Computed values

Q: What does r2SCAN+rVV10, at 0 K, by one route give for phosphorus triiodide (space group P6₃)?
A: The spontaneous polarization Ps is 52.4 μC/cm².

Q: What does r2SCAN, at 0 K, by one route give for Rb₃Ta₃V₂O₁₄ (space group P31m)?
A: The spontaneous polarization Ps is 53.7 μC/cm².

Q: What does r2SCAN+U, at 0 K, by one route give for Li₂PbMnF₆ (space group R3)?
A: The spontaneous polarization Ps is 47.0 μC/cm².

Task: estimate the r2SCAN, at 0 K, by one route result for CsAcGeSe₄ (space group P2₁).
Answer: spontaneous polarization Ps 6.3 μC/cm²

Task: estimate the r2SCAN+U, at 0 K, by one route result for bismuth nickel manganese oxide (space group R3).
Answer: spontaneous polarization Ps 78.9 μC/cm²

Q: What does optB86b-vdW, at 0 K, by one route give for GeBrCl (space group Pc)?
A: The spontaneous polarization Ps is 17.8 μC/cm².

Task: estimate the r2SCAN+rVV10, at 0 K, by one route result for delta-aluminum oxyhydroxide (space group Pmn2₁).
Answer: spontaneous polarization Ps 21.7 μC/cm²

Task: estimate the r2SCAN, at 0 K, by one route result for BiGaO3 (space group P4mm).
Answer: spontaneous polarization Ps 152.3 μC/cm²

Task: estimate the r2SCAN+rVV10, at 0 K, by one route result for Al₄CrO₅(OH)₅ (space group Pnma).
Answer: spontaneous polarization Ps 0.0 μC/cm²

Q: What does r2SCAN+rVV10, at 0 K, by one route give for CsBeCl₃ (space group Amm2)?
A: The spontaneous polarization Ps is 35.3 μC/cm².

Task: estimate the r2SCAN+D4, at 0 K, by one route result for LiBiTe₂ (space group Fdd2).
Answer: spontaneous polarization Ps 36.8 μC/cm²

Q: What does r2SCAN, at 0 K, by one route give for Na2TiMoO6 (space group R3)?
A: The spontaneous polarization Ps is 66.7 μC/cm².

Q: What does r2SCAN+rVV10, at 0 K, by one route give for LiAgBr₂ (space group Pmc2₁)?
A: The spontaneous polarization Ps is 25.8 μC/cm².

Task: estimate the r2SCAN, at 0 K, by one route result for NaLiMg₂Cl₆ (space group R3).
Answer: spontaneous polarization Ps 20.7 μC/cm²

Task: estimate the r2SCAN+rVV10, at 0 K, by one route result for KHTeO₃ (space group P1).
Answer: spontaneous polarization Ps 45.3 μC/cm²

Task: estimate the r2SCAN, at 0 K, by one route result for KTP-type NaTiO(AsO₄).
Answer: spontaneous polarization Ps 25.9 μC/cm²

Q: What does r2SCAN, at 0 K, by one route give for wurtsalt ZnZrN2 (space group P3m1)?
A: The spontaneous polarization Ps is 63.2 μC/cm².

Task: estimate the r2SCAN+rVV10, at 0 K, by one route result for wurtzite CuI (space group P63mc).
Answer: spontaneous polarization Ps 26.6 μC/cm²

Task: estimate the r2SCAN, at 0 K, by one route result for CdSnF4 (space group Aem2).
Answer: spontaneous polarization Ps 44.9 μC/cm²

Task: estimate the r2SCAN+rVV10, at 0 K, by one route result for NbOBr3 (space group C2).
Answer: spontaneous polarization Ps 20.0 μC/cm²

Task: estimate the r2SCAN, at 0 K, by one route result for K₃Ta₃V₂O₁₄ (space group P31m).
Answer: spontaneous polarization Ps 55.6 μC/cm²

Q: What does r2SCAN, at 0 K, by one route give for K2PbSnO3 (space group P21)?
A: The spontaneous polarization Ps is 4.5 μC/cm².

Task: estimate the r2SCAN, at 0 K, by one route result for Li₂ZrTeO₆ (space group R3).
Answer: spontaneous polarization Ps 32.3 μC/cm²

Q: What does r2SCAN+rVV10, at 0 K, by one route give for KLaGeSe4 (space group P21)?
A: The spontaneous polarization Ps is 8.6 μC/cm².